Relaxed structures from a DFT study of these cases:
- C on O's site with added H near the interface of amorphous HfO2 on amorphous InGa3Zn2O8
- C on O's site near the interface of amorphous HfO2 on amorphous InGa3Zn2O8

They can include metastable forms and reference structures, such as a clean host or a free molecule. Learned potentials proposed many of the starting structures, and made any amorphous part.

A periodic cell (CGa30HHf40In10O159Zn20, charge +3), relaxed in r2SCAN:
261
Lattice="11 0 0 0 11 0 0 0 25.96" pbc="T T T"
O 6.353 8.392 0.004
Ga 0.892 4.926 0.188
O 0.605 1.4 0.439
Ga 1.841 9.372 0.568
O 4.397 10.952 0.648
O 4.546 5.752 0.762
O 0.603 8.038 0.824
Zn 4.841 1.857 0.948
O 3.475 8.469 0.928
In 9.692 2.463 1.049
O 10.288 5.863 0.963
O 7.717 9.964 1.363
O 1.843 5.599 1.679
O 7.215 5.869 1.717
Zn 7.306 0.85 1.786
Zn 7.129 7.969 1.793
In 9.797 9.84 1.879
O 1.016 10.369 1.943
Zn 5.731 4.571 2.038
O 3.185 1.969 2.072
Ga 4.555 9.781 2.114
Ga 1.401 1.316 2.158
O 6.217 2.624 2.175
Zn 2.683 3.843 2.275
Ga 0.483 6.826 2.311
In 3.479 6.815 2.444
O 9.105 7.81 2.361
O 9.372 0.892 2.48
O 0.787 3.141 2.528
O 8.895 3.695 2.546
Ga 8.921 5.571 2.539
O 5.301 8.098 2.845
O 5.795 0.066 3.028
O 1.68 7.886 3.247
O 4.131 4.763 3.28
O 3.354 10.21 3.458
Zn 4.099 1.07 3.648
O 10.584 5.8 3.583
Zn 7.54 2.893 3.664
Ga 1.52 9.723 3.723
Ga 0.284 4.141 4.011
O 1.15 0.768 4.052
O 10.264 9.67 4.094
O 8.139 6.054 4.27
In 10.047 0.831 4.517
In 9.048 7.93 4.516
Ga 6.713 10.629 4.537
O 3.628 6.893 4.692
Ga 5.501 7.835 4.709
O 7.112 8.875 4.767
O 7.961 1.008 4.932
O 10.242 2.984 5.033
Ga 3.541 5.006 5.033
O 3.651 2.142 5.13
O 1.724 4.661 5.104
O 6.65 3.566 5.204
Ga 7.267 5.222 5.61
O 1.65 9.404 5.597
O 5.89 6.4 5.784
In 1.942 1.288 5.941
Ga 2.745 8 5.874
O 5.813 0.206 6.046
Zn 5.043 2.888 6.18
O 4.524 8.676 6.294
O 9.706 7.842 6.51
Zn 10.95 9.316 6.527
O 10.805 0.36 6.565
Ga 7.392 1.17 6.745
Ga 10.358 3.297 6.831
O 3.931 4.508 6.798
Zn 1.581 5.147 7.068
O 1.097 2.714 7.234
Ga 4.682 10.312 7.175
O 8.086 5.224 7.287
O 2.012 7.111 7.293
O 3.025 0.129 7.359
O 10.686 4.996 7.414
Zn 5.407 7.19 7.438
O 6.215 2.277 7.628
O 8.994 2.285 7.616
Ga 9.511 6.407 7.641
O 8.249 10.706 7.618
Ga 9.85 0.521 8.179
O 7.043 7.611 8.455
In 7.551 3.705 8.634
Ga 7.433 9.381 8.633
O 0.233 9.737 8.595
Ga 4.044 4.553 8.72
O 5.72 10.21 8.738
Ga 2.031 10.304 8.696
Zn 1.702 2.385 8.954
O 4.369 6.619 8.952
Ga 2.607 7.22 9.069
O 3.308 9.078 9.147
O 3.667 2.733 9.184
O 2.249 5.201 9.181
Zn 5.386 1.624 9.329
O 5.787 4.568 9.321
O 9.913 7.008 9.373
O 1.863 0.613 9.932
O 9.822 0.908 9.996
Ga 10.671 8.616 10.015
O 7.108 2.29 10.134
In 6.257 6.468 10.085
O 8.681 9.371 10.056
O 1.369 7.631 10.402
Ga 4.547 9.788 10.415
O 8.104 5.067 10.502
O 1.015 2.929 10.707
O 4.661 0.574 10.797
Ga 1.667 4.674 10.871
Ga 8.267 1.168 10.964
Ga 9.537 6.151 10.996
Zn 0.414 0.319 11.107
O 6.005 8.67 11.075
In 3.151 1.963 11.248
O 3.298 4.084 11.603
O 0.049 5.205 11.621
Ga 7.654 9.325 11.578
Zn 7.313 3.751 11.723
O 0.169 9.383 11.756
O 5.436 6.264 11.963
O 3.505 9.083 12.01
O 7.327 0.031 12.12
Ga 1.73 8.201 12.198
In 10.447 2.982 12.313
O 8.479 2.304 12.411
Ga 4.588 4.807 12.618
C 9.149 7.202 12.701
Zn 5.105 7.987 12.729
O 10.927 0.972 12.815
O 2.159 6.481 12.937
O 8.614 8.507 12.875
O 2.685 1.027 12.986
O 5.958 3.599 13.016
H 8.447 6.511 13.203
O 10.362 7.223 13.432
Zn 10.155 10.219 13.41
O 1.155 3.48 13.493
Zn 3.208 10.256 13.561
O 9.618 4.402 13.73
Hf 0.454 5.365 13.839
Hf 7.066 0.957 14.068
O 1.97 8.663 14.202
Hf 1.382 1.613 14.427
O 4.334 5.215 14.443
O 4.927 8.021 14.636
O 8.631 10.809 14.562
Hf 3.151 6.924 14.762
O 5.345 1.907 14.949
O 6.015 10.542 15.145
Hf 5.732 3.91 15.151
Zn 9.588 7.539 15.199
O 0.246 10.835 15.207
O 10.575 2.32 15.319
O 7.968 2.224 15.366
O 1.748 5.611 15.392
O 2.889 10.903 15.394
O 7.308 5.015 15.578
O 2.493 2.591 15.737
Hf 9.215 3.966 15.722
O 10.277 5.772 15.696
Hf 9.542 0.833 16.067
O 8.038 8.041 16.111
Hf 1.456 9.498 16.188
Hf 6.12 8.75 16.257
Hf 4.585 0.638 16.352
O 2.603 7.691 16.615
O 10.889 8.097 16.686
O 5.39 3.936 17.12
O 0.159 3.98 17.14
Hf 0.769 6.186 17.131
O 4.654 9.711 17.311
O 5.463 7.156 17.393
Hf 1.98 3.115 17.514
O 9.921 10.392 17.532
O 8.545 4.344 17.64
O 6.022 1.112 17.727
Hf 6.87 5.562 17.77
O 9.466 1.876 17.875
Hf 8.948 8.572 17.925
O 2.125 10.097 17.921
O 3.574 1.789 17.988
O 7.217 9.601 18.025
O 2.332 5.035 18.078
Hf 3.657 8.113 18.406
O 1.036 1.661 18.593
O 8.176 6.839 18.707
Hf 5.356 2.817 18.87
Hf 10.065 3.651 18.88
O 10.783 5.779 18.903
O 1.681 7.589 19.054
Hf 10.246 0.502 19.199
Hf 6.604 0.066 19.422
Hf 2.754 0.435 19.417
O 6.141 4.751 19.438
O 10.111 8.406 19.597
O 3.911 6.538 19.702
O 7.049 2.128 19.844
Hf 1.825 5.699 19.994
O 3.576 9.486 19.991
O 4.751 0.972 20.085
O 8.536 10.8 20.138
O 0.866 3.885 20.217
O 8.871 4.53 20.229
O 0.86 10.739 20.232
O 4.211 3.469 20.433
O 9.94 2.115 20.476
Hf 9.467 6.473 20.458
Hf 0.871 8.762 20.601
O 2.409 1.617 21.139
O 6.274 9.829 21.058
Hf 4.798 5.356 21.174
O 0.416 6.761 21.329
Hf 7.687 3.308 21.354
O 8.117 7.701 21.352
Hf 0.621 2.36 21.561
O 2.726 5.632 21.781
Hf 4.458 9.061 21.871
Hf 8.216 9.644 21.883
Hf 4.257 2.037 22.032
O 6.669 4.926 22.006
O 5.37 7.208 22.047
O 10.351 9.46 22.012
O 2.357 8.454 22.066
O 9.153 5.667 22.441
O 6.274 2.17 22.512
O 4.23 10.977 22.53
O 4.282 3.998 22.907
O 8.751 2.842 22.997
Hf 7.293 6.69 22.967
Hf 1.708 6.809 23.115
O 0.538 3.534 23.156
O 0.485 0.985 23.258
O 8.755 10.803 23.538
O 7.333 8.706 23.551
Hf 10.747 10.202 23.817
Hf 9.681 4.435 23.934
O 0.432 8.254 24.019
O 4.304 8.93 24.028
O 3.215 1.758 24.059
Hf 7.148 2.194 24.419
O 3.158 6.366 24.433
O 0.362 5.833 24.515
O 5.847 5.962 24.497
O 6.109 0.318 24.648
Hf 3.964 10.877 24.562
Hf 1.311 2.217 24.71
O 8.577 6.478 24.716
Hf 4.192 4.492 24.791
O 1.936 10.365 24.995
O 8.109 3.878 25.168
Hf 7.546 9.997 25.194
O 5.481 3.019 25.409
Hf 10.237 7.396 25.414
Hf 4.694 7.474 25.379
O 9.655 9.431 25.549
O 10.733 3.541 25.557
O 2.387 3.85 25.579
Zn 7.258 5.468 25.825
O 8.207 1.232 25.913

A periodic cell (CGa30HHf40In10O159Zn20, charge +3), relaxed in r2SCAN:
261
Lattice="11 0 0 0 11 0 0 0 25.96" pbc="T T T"
Ga 0.902 4.907 0.183
O 0.629 1.396 0.446
Ga 1.856 9.365 0.564
O 4.411 10.939 0.648
O 4.56 5.736 0.758
O 0.609 8.036 0.818
O 3.49 8.455 0.924
Zn 4.859 1.843 0.95
O 10.302 5.849 0.957
In 9.715 2.446 1.052
O 7.732 9.953 1.35
O 1.86 5.586 1.667
O 7.232 5.857 1.715
Zn 7.324 0.836 1.778
Zn 7.146 7.959 1.791
In 9.814 9.826 1.872
O 1.036 10.36 1.942
Zn 5.749 4.559 2.037
O 3.208 1.96 2.078
Ga 4.571 9.768 2.113
Ga 1.425 1.305 2.164
O 6.237 2.612 2.174
Zn 2.703 3.835 2.277
Ga 0.501 6.813 2.301
In 3.496 6.804 2.444
O 9.121 7.799 2.355
O 9.39 0.876 2.479
O 0.812 3.132 2.535
O 8.913 3.681 2.542
Ga 8.941 5.556 2.535
O 5.32 8.085 2.844
O 5.815 0.052 3.027
O 1.7 7.87 3.235
O 4.148 4.759 3.284
O 3.371 10.194 3.457
O 10.607 5.789 3.578
Zn 4.116 1.052 3.652
Zn 7.56 2.878 3.661
Ga 1.534 9.702 3.724
Ga 0.315 4.135 4.019
O 1.173 0.754 4.057
O 10.295 9.655 4.082
O 8.164 6.043 4.266
In 10.073 0.815 4.518
In 9.081 7.916 4.514
Ga 6.738 10.613 4.532
O 3.653 6.891 4.699
Ga 5.527 7.821 4.71
O 7.14 8.859 4.757
O 7.987 0.993 4.928
O 10.273 2.974 5.036
Ga 3.567 5.005 5.043
O 3.671 2.117 5.138
O 1.748 4.66 5.119
O 6.677 3.553 5.204
Ga 7.296 5.21 5.607
O 1.676 9.386 5.596
O 5.919 6.387 5.787
Ga 2.783 7.995 5.895
O 5.844 0.183 6.049
In 1.967 1.255 5.953
Zn 5.065 2.872 6.176
O 4.562 8.661 6.31
O 9.74 7.823 6.508
O 10.832 0.337 6.569
Zn 10.99 9.292 6.555
Ga 7.415 1.153 6.74
Ga 10.395 3.291 6.832
O 3.968 4.495 6.803
Zn 1.616 5.141 7.09
O 1.125 2.69 7.243
Ga 4.726 10.295 7.192
O 8.116 5.218 7.286
O 2.058 7.102 7.315
O 3.064 0.102 7.366
O 10.719 4.985 7.431
Zn 5.457 7.176 7.449
O 6.237 2.26 7.622
O 9.021 2.28 7.604
O 8.277 10.698 7.62
Ga 9.541 6.399 7.652
Ga 9.872 0.53 8.171
O 7.079 7.609 8.474
In 7.572 3.688 8.614
O 0.307 9.69 8.591
Ga 4.093 4.526 8.728
Ga 7.471 9.38 8.658
Ga 2.085 10.291 8.719
O 5.753 10.207 8.765
Zn 1.742 2.383 8.966
O 4.422 6.602 8.965
Ga 2.664 7.199 9.09
O 3.715 2.708 9.193
O 2.302 5.167 9.186
O 3.351 9.06 9.187
Zn 5.424 1.591 9.341
O 5.831 4.553 9.342
O 9.951 7.01 9.382
O 1.901 0.61 9.937
O 9.876 0.908 9.982
Ga 10.769 8.586 10.02
O 7.15 2.269 10.112
In 6.298 6.461 10.11
O 8.713 9.388 10.071
O 1.427 7.539 10.436
O 8.132 5.104 10.521
Ga 4.588 9.768 10.46
O 1.072 2.921 10.728
O 4.702 0.557 10.834
Ga 1.717 4.673 10.888
Ga 8.324 1.167 10.958
Ga 9.578 6.164 11.012
Zn 0.454 0.302 11.119
O 6.072 8.656 11.13
In 3.183 1.943 11.261
O 3.338 4.056 11.631
O 0.073 5.173 11.626
Ga 7.713 9.347 11.606
Zn 7.335 3.752 11.684
O 0.273 9.378 11.71
O 5.494 6.227 12
O 3.554 9.046 12.032
O 7.357 0.058 12.131
Ga 1.755 8.149 12.239
In 10.484 2.991 12.31
O 8.533 2.345 12.362
Ga 4.625 4.772 12.659
C 9.354 7.314 12.734
O 10.9 0.937 12.818
Zn 5.134 7.953 12.759
O 8.828 8.637 12.878
O 2.673 0.974 12.98
O 6.006 3.54 13.003
O 2.259 6.422 12.955
H 8.573 6.64 13.236
O 10.563 7.257 13.357
Zn 10.151 10.174 13.444
O 1.145 3.453 13.541
Zn 3.237 10.209 13.582
O 9.633 4.434 13.76
Hf 0.477 5.404 13.848
Hf 6.984 1.021 14.043
O 2.025 8.604 14.221
Hf 1.368 1.563 14.398
O 4.435 5.168 14.485
O 8.541 10.931 14.608
O 4.976 8.006 14.671
Hf 3.224 6.867 14.79
O 5.244 1.939 14.938
Hf 5.922 3.868 15.148
Zn 8.635 6.658 15.078
O 5.945 10.588 15.13
O 7.78 2.489 15.236
O 0.222 10.761 15.182
O 10.512 2.229 15.297
O 1.76 5.596 15.409
O 2.882 10.849 15.4
O 7.377 5.232 15.554
O 10.257 5.798 15.678
O 2.455 2.488 15.764
Hf 9.316 3.879 15.751
O 8.046 8.135 16.02
Hf 9.564 0.721 16.107
Hf 1.443 9.429 16.199
Hf 4.513 0.69 16.348
Hf 6.138 8.837 16.295
O 2.651 7.671 16.63
O 10.946 8.068 16.783
O 0.117 3.94 17.1
O 5.512 3.954 17.099
Hf 0.759 6.207 17.113
O 5.499 7.208 17.43
O 4.705 9.771 17.421
Hf 1.947 3.093 17.518
O 8.518 4.319 17.603
O 10.064 10.369 17.55
O 6.018 1.15 17.688
Hf 6.854 5.596 17.818
Hf 9.085 8.523 17.808
O 9.425 1.839 17.853
O 7.357 9.673 17.93
O 2.15 10.08 17.915
O 3.569 1.827 18.009
O 2.318 5.004 18.072
Hf 3.667 8.124 18.421
O 1.013 1.65 18.599
O 8.228 6.856 18.641
Hf 5.368 2.822 18.857
Hf 10.032 3.648 18.877
O 10.78 5.754 18.883
O 1.689 7.574 19.056
Hf 10.236 0.491 19.229
Hf 6.607 0.052 19.357
Hf 2.756 0.423 19.417
O 6.121 4.776 19.455
O 10.123 8.407 19.584
O 3.911 6.53 19.701
O 7.043 2.126 19.831
Hf 1.829 5.685 19.979
O 3.512 9.477 20.027
O 4.755 0.949 20.059
O 8.52 10.82 20.145
O 0.851 3.874 20.203
O 8.837 4.546 20.197
O 0.854 10.745 20.247
O 4.229 3.452 20.436
Hf 9.483 6.482 20.444
O 9.922 2.133 20.471
Hf 0.897 8.755 20.59
O 6.262 9.79 20.987
O 2.417 1.614 21.137
Hf 4.796 5.342 21.185
O 0.422 6.756 21.312
O 8.106 7.678 21.328
Hf 7.699 3.287 21.356
Hf 0.625 2.354 21.554
O 2.721 5.607 21.772
Hf 4.462 9.049 21.871
Hf 8.202 9.625 21.852
Hf 4.271 2.023 22.024
O 6.676 4.904 22.008
O 5.37 7.19 22.047
O 10.339 9.44 21.992
O 2.361 8.437 22.083
O 9.168 5.651 22.423
O 6.289 2.156 22.507
O 4.258 10.966 22.527
O 4.29 3.982 22.908
O 8.768 2.826 22.993
Hf 7.298 6.671 22.956
O 0.554 3.521 23.146
Hf 1.712 6.789 23.11
O 0.482 0.971 23.251
O 7.316 8.695 23.524
O 8.746 10.782 23.515
Hf 10.735 10.184 23.792
Hf 9.691 4.427 23.926
O 3.224 1.741 24.048
O 0.431 8.239 24.007
O 4.315 8.92 24.027
Hf 7.162 2.184 24.418
O 3.167 6.353 24.426
O 0.37 5.819 24.512
O 5.856 5.949 24.491
Hf 3.976 10.867 24.562
O 6.121 0.309 24.651
Hf 1.321 2.195 24.704
O 8.587 6.474 24.7
Hf 4.202 4.477 24.793
O 1.952 10.358 24.993
O 8.112 3.879 25.15
Hf 7.551 9.977 25.179
O 5.49 3.004 25.407
Hf 10.247 7.385 25.409
Hf 4.703 7.461 25.373
O 10.741 3.523 25.547
O 9.657 9.419 25.531
O 2.396 3.832 25.57
Zn 7.269 5.467 25.82
O 8.228 1.229 25.907
O 6.369 8.371 25.956

A periodic cell (CGa30HHf40In10O159Zn20, charge +4, net moment 1 μB), relaxed in r2SCAN:
261
Lattice="11 0 0 0 11 0 0 0 25.96" pbc="T T T"
O 6.372 8.353 0.035
Ga 0.913 4.868 0.185
O 0.711 1.367 0.415
Ga 1.912 9.332 0.567
O 4.625 5.688 0.745
O 4.453 10.891 0.656
Zn 4.973 1.787 0.92
O 0.521 8.131 0.923
O 3.531 8.407 0.927
In 9.798 2.4 1.046
O 10.372 5.833 0.965
O 7.843 9.884 1.352
O 1.938 5.599 1.61
O 7.296 5.795 1.742
Zn 7.445 0.782 1.77
Zn 7.196 7.913 1.796
In 9.921 9.709 1.878
O 3.318 1.95 2.031
Zn 5.833 4.492 2.027
O 1.201 10.354 1.971
Ga 1.551 1.28 2.115
Zn 2.79 3.824 2.127
Ga 4.667 9.731 2.114
O 6.319 2.567 2.213
Ga 0.629 6.801 2.313
O 9.52 0.795 2.431
O 9.116 7.699 2.409
O 0.91 3.114 2.485
O 9.044 3.661 2.546
In 3.624 6.732 2.459
Ga 9.03 5.553 2.554
O 5.395 8.043 2.865
O 5.948 0.021 2.968
O 4.221 4.679 3.229
O 1.886 7.831 3.226
O 3.553 10.229 3.508
Zn 4.309 1.122 3.592
O 10.739 5.779 3.579
Zn 7.673 2.902 3.659
Ga 1.756 9.682 3.716
O 1.317 0.755 4.019
Ga 0.415 4.107 3.976
O 10.377 9.569 4.088
In 10.205 0.774 4.435
O 8.312 5.925 4.356
Ga 6.875 10.613 4.479
In 9.114 7.855 4.554
O 3.842 6.715 4.735
Ga 5.641 7.755 4.73
O 7.217 8.861 4.769
O 8.132 0.977 4.88
O 3.838 2.308 5.027
O 10.428 2.947 5.043
Ga 3.675 4.776 5.016
O 1.85 4.536 5.143
O 6.9 3.513 5.292
O 1.831 9.244 5.558
In 2.094 1.465 5.807
Ga 7.462 5.18 5.771
O 5.906 0.344 5.897
O 6.181 6.461 5.919
Ga 2.907 7.832 5.858
Zn 5.266 2.85 6.189
O 4.664 8.644 6.267
O 10.993 0.264 6.39
Zn 0.092 9.188 6.363
O 9.812 7.748 6.542
Ga 7.53 1.235 6.667
Ga 10.502 3.326 6.832
O 4.16 4.409 6.837
Ga 4.79 10.356 6.951
Zn 1.768 5.011 7.123
O 3.139 0.172 7.159
O 1.237 2.698 7.254
O 2.202 6.961 7.294
O 9.119 2.274 7.524
O 10.838 4.984 7.534
O 8.192 5.219 7.535
Zn 5.692 7.334 7.518
O 8.304 10.717 7.577
O 6.423 2.305 7.697
Ga 9.656 6.397 7.765
Ga 9.99 0.489 7.872
O 0.522 9.494 8.361
Ga 2.201 10.246 8.447
O 5.644 10.452 8.593
O 7.117 7.889 8.738
In 7.777 3.54 8.84
Ga 4.395 4.469 8.759
Zn 1.939 2.204 8.904
O 4.632 6.495 8.913
Ga 7.361 9.698 8.852
Ga 2.843 7.053 9.043
Zn 5.341 1.359 9.128
O 3.37 8.949 9.088
O 2.541 5.056 9.159
O 3.904 2.649 9.258
O 9.938 7.165 9.535
O 10.353 0.784 9.578
O 6.108 4.505 9.65
O 2.19 0.431 9.829
Ga 0.207 8.507 9.858
In 6.373 6.599 10.246
O 6.927 1.475 10.318
O 1.574 7.347 10.406
O 8.089 10.241 10.481
Ga 8.842 1.014 10.603
O 1.254 2.769 10.656
O 8.783 3.037 10.703
Ga 4.085 9.619 10.652
Ga 1.86 4.543 10.79
Zn 0.67 0.332 11.075
O 4.61 0.362 11.113
Ga 9.969 6.364 11.239
In 3.209 1.912 11.337
O 8.173 5.947 11.307
O 5.783 9.052 11.287
Ga 6.485 10.81 11.417
O 0.207 5.002 11.457
O 0.298 9.398 11.528
Zn 6.936 2.794 11.749
O 3.388 3.987 11.724
O 5.213 6.5 11.925
In 10.426 3.062 12.047
H 7.955 5.403 12.083
O 3.186 8.948 12.123
O 9.973 0.957 12.18
Ga 1.506 7.947 12.332
Ga 4.602 4.965 12.642
O 1.95 0.848 12.685
O 10.7 7.111 12.771
O 6.826 0.876 12.854
Zn 5.314 8.133 12.939
O 6.065 3.843 12.98
O 2.284 6.345 13.026
C 8.318 9.143 13.141
Zn 10.06 10.135 13.103
O 7.874 8.058 13.427
O 1.045 3.389 13.504
Zn 2.834 10.19 13.473
O 9.567 4.346 13.553
Hf 0.475 5.378 13.784
O 1.782 8.537 14.336
Hf 1.176 1.611 14.47
O 4.375 5.245 14.489
Hf 6.564 0.886 14.773
Hf 3.185 6.944 14.849
O 4.943 8.031 14.774
Zn 8.534 6.749 14.87
O 0.007 10.723 14.883
O 4.884 2.082 15.077
Hf 5.834 3.948 15.115
O 2.568 10.995 15.136
O 10.301 2.161 15.173
O 7.583 2.559 15.279
O 8.026 10.657 15.329
O 7.387 5.228 15.4
O 1.702 5.612 15.405
O 10.175 5.818 15.456
Hf 9.164 3.908 15.605
O 5.269 10.524 15.562
O 2.264 2.34 15.956
Hf 9.509 0.598 16.149
Hf 1.293 9.493 16.188
O 7.847 7.816 16.284
Hf 3.928 0.882 16.464
Hf 6.105 8.877 16.535
O 2.624 7.846 16.668
O 10.87 8.021 16.714
O 10.997 3.945 17.008
Hf 0.624 6.153 17.049
O 5.536 4.05 17.088
O 5.359 7.145 17.404
O 8.46 4.327 17.522
O 10.403 10.336 17.472
O 5.733 1.15 17.619
O 2.482 10.504 17.599
Hf 1.777 3.155 17.713
O 9.307 1.722 17.84
Hf 6.835 5.674 17.774
Hf 9.107 8.469 17.828
O 7.566 9.799 17.885
O 2.216 5.101 18.029
O 3.445 2.063 18.194
O 5.06 9.552 18.196
Hf 3.664 8.043 18.498
O 0.852 1.658 18.649
O 8.198 6.873 18.736
Hf 5.355 2.882 18.815
Hf 9.893 3.614 18.81
O 10.691 5.748 18.847
O 1.625 7.623 19.052
Hf 10.119 0.427 19.256
Hf 6.417 10.95 19.285
O 6.084 4.865 19.421
Hf 2.696 0.447 19.491
O 10.113 8.442 19.593
O 3.835 6.499 19.746
O 6.97 2.107 19.768
O 0.854 3.835 20.035
Hf 1.759 5.717 19.972
O 4.659 0.896 20.091
O 3.203 9.465 20.102
O 8.8 4.524 20.186
O 0.803 10.732 20.198
O 8.406 10.81 20.162
O 9.841 2.123 20.448
O 4.298 3.428 20.472
Hf 9.447 6.482 20.453
Hf 0.938 8.761 20.641
O 6.182 9.755 21.002
O 2.371 1.663 21.172
Hf 4.787 5.31 21.21
Hf 7.668 3.221 21.328
O 0.404 6.744 21.298
O 8.087 7.683 21.345
Hf 0.565 2.372 21.515
O 2.666 5.531 21.758
Hf 4.404 9.025 21.896
Hf 8.142 9.631 21.854
Hf 4.271 2.002 22.034
O 6.682 4.868 21.994
O 10.32 9.438 21.996
O 5.343 7.166 22.056
O 2.345 8.375 22.163
O 9.16 5.648 22.419
O 6.291 2.109 22.504
O 4.213 10.944 22.538
O 4.3 3.969 22.923
O 8.775 2.805 22.965
Hf 7.289 6.651 22.955
O 0.549 3.538 23.09
Hf 1.707 6.712 23.127
O 0.469 0.966 23.226
O 7.299 8.67 23.545
O 8.724 10.782 23.516
Hf 10.724 10.162 23.783
Hf 9.685 4.411 23.909
O 0.441 8.205 24.023
O 4.347 8.904 24.026
O 3.249 1.73 24.065
Hf 7.209 2.142 24.404
O 3.183 6.318 24.428
O 0.37 5.785 24.519
O 5.883 5.928 24.489
Hf 3.995 10.848 24.576
O 6.145 0.29 24.668
Hf 1.341 2.178 24.663
O 8.603 6.467 24.709
Hf 4.237 4.444 24.812
O 1.989 10.311 24.988
O 8.119 3.865 25.121
Hf 7.57 9.935 25.189
O 5.54 2.976 25.407
Hf 4.724 7.437 25.363
Hf 10.26 7.356 25.415
O 10.759 3.486 25.512
O 9.66 9.382 25.488
O 2.418 3.806 25.581
Zn 7.292 5.446 25.832
O 8.273 1.219 25.916
